Calculated properties

r2SCAN+U+rVV10 shifted to the HSE06 gap run on K2AgMnBr5 (potassium silver manganese bromide) (space group Cmc21, orthorhombic) finished: energy at which direct absorption first reaches 1 per micrometre = 4.27 eV, computed E_onset − E_g = 0.29 eV, energy at which direct absorption first reaches 10 per micrometre = 4.95 eV, α at 589 nm (direct transitions only) = 0.00 per μm, limiting efficiency of a 0.5-micrometre-thick solar cell based on the direct absorption spectrum = 0.0 %
r2SCAN+rVV10 shifted to the HSE06 gap run on Dy(H2PO2)3 (space group C2/m, monoclinic) (remark: 4f levels left out) finished: energy at which direct absorption first reaches 1 per micrometre = 7.13 eV, computed E_onset − E_g = 0.40 eV, energy at which direct absorption first reaches 10 per micrometre = 7.66 eV, α at 589 nm (direct transitions only) = 0.00 per μm, limiting efficiency of a 0.5-micrometre-thick solar cell based on the direct absorption spectrum = 0.0 %
r2SCAN+rVV10 shifted to the HSE06 gap run on C16H32CoN6O14 (space group P-1, triclinic) finished: energy at which direct absorption first reaches 1 per micrometre = 4.44 eV, computed E_onset − E_g = 0.54 eV, energy at which direct absorption first reaches 10 per micrometre = 5.70 eV, α at 589 nm (direct transitions only) = 0.00 per μm, limiting efficiency of a 0.5-micrometre-thick solar cell based on the direct absorption spectrum = 0.0 %
r2SCAN shifted to the HSE06 gap run on Na3ReO4(OH)2 (space group P21/m, monoclinic) finished: energy at which direct absorption first reaches 1 per micrometre = 4.34 eV, computed E_onset − E_g = 0.04 eV, energy at which direct absorption first reaches 10 per micrometre = 4.48 eV, α at 589 nm (direct transitions only) = 0.00 per μm, limiting efficiency of a 0.5-micrometre-thick solar cell based on the direct absorption spectrum = 0.0 %
r2SCAN shifted to the HSE06 gap run on SrSO4 (space group Pnma, orthorhombic) finished: energy at which direct absorption first reaches 1 per micrometre = 8.67 eV, computed E_onset − E_g = 0.92 eV, energy at which direct absorption first reaches 10 per micrometre = 9.33 eV, α at 589 nm (direct transitions only) = 0.00 per μm, limiting efficiency of a 0.5-micrometre-thick solar cell based on the direct absorption spectrum = 0.0 %
r2SCAN+rVV10 shifted to the HSE06 gap run on C11H13CuN5O4 (space group P-1, triclinic) finished: energy at which direct absorption first reaches 1 per micrometre = 3.46 eV, computed E_onset − E_g = 0.32 eV, energy at which direct absorption first reaches 10 per micrometre = 4.07 eV, α at 589 nm (direct transitions only) = 0.00 per μm, limiting efficiency of a 0.5-micrometre-thick solar cell based on the direct absorption spectrum = 1.0 %
r2SCAN+rVV10 shifted to the HSE06 gap run on C16H14N2O4Pb (space group C2/c, monoclinic) finished: energy at which direct absorption first reaches 1 per micrometre = 3.95 eV, computed E_onset − E_g = 0.71 eV, energy at which direct absorption first reaches 10 per micrometre = 4.01 eV, α at 589 nm (direct transitions only) = 0.00 per μm, limiting efficiency of a 0.5-micrometre-thick solar cell based on the direct absorption spectrum = 0.8 %
r2SCAN shifted to the HSE06 gap run on HgSO4 (space group Pmn21) finished: energy at which direct absorption first reaches 1 per micrometre = 4.50 eV, computed E_onset − E_g = 1.31 eV, energy at which direct absorption first reaches 10 per micrometre = 5.11 eV, α at 589 nm (direct transitions only) = 0.00 per μm, limiting efficiency of a 0.5-micrometre-thick solar cell based on the direct absorption spectrum = 0.0 %
r2SCAN+rVV10 shifted to the HSE06 gap run on BaSnOS (space group Pbcm, orthorhombic) finished: energy at which direct absorption first reaches 1 per micrometre = 3.59 eV, computed E_onset − E_g = 0.19 eV, energy at which direct absorption first reaches 10 per micrometre = 3.68 eV, α at 589 nm (direct transitions only) = 0.00 per μm, limiting efficiency of a 0.5-micrometre-thick solar cell based on the direct absorption spectrum = 1.0 %
r2SCAN shifted to the HSE06 gap run on Na2BaPa2O7 (sodium barium protactinium oxide) (space group I4/mmm, tetragonal) finished: energy at which direct absorption first reaches 1 per micrometre = 5.48 eV, computed E_onset − E_g = 0.36 eV, energy at which direct absorption first reaches 10 per micrometre = 5.91 eV, α at 589 nm (direct transitions only) = 0.00 per μm, limiting efficiency of a 0.5-micrometre-thick solar cell based on the direct absorption spectrum = 0.0 %
r2SCAN+rVV10 shifted to the HSE06 gap run on S4Br2O15 (space group P1, triclinic) finished: energy at which direct absorption first reaches 1 per micrometre = 4.12 eV, computed E_onset − E_g = 0.02 eV, energy at which direct absorption first reaches 10 per micrometre = 4.65 eV, α at 589 nm (direct transitions only) = 0.00 per μm, limiting efficiency of a 0.5-micrometre-thick solar cell based on the direct absorption spectrum = 0.0 %
r2SCAN+rVV10 shifted to the HSE06 gap run on Cs3Ba2PaS6 (cesium barium protactinium sulfide) (space group C2/m, monoclinic) finished: energy at which direct absorption first reaches 1 per micrometre = 3.61 eV, computed E_onset − E_g = 0.25 eV, energy at which direct absorption first reaches 10 per micrometre = 3.69 eV, α at 589 nm (direct transitions only) = 0.00 per μm, limiting efficiency of a 0.5-micrometre-thick solar cell based on the direct absorption spectrum = 1.0 %